{"formula": "hexagonal GaN", "case": "Fe–S defect pair (Fe_Ga–S_N), charge 0, spin 2, about Cs symmetry, nucleus: Ga with 4 N at 1.92 to 1.97 Å, 2.88 Å from the atom with the most spin, mean of 2 alike", "xc": "DD-PBE0 on HSE06 geometries", "nuclear quadrupole coupling constant (NQCC) of gallium-69 [MHz]": 5.02, "net spin within the atom's Voronoi cell [electrons]": 0.005}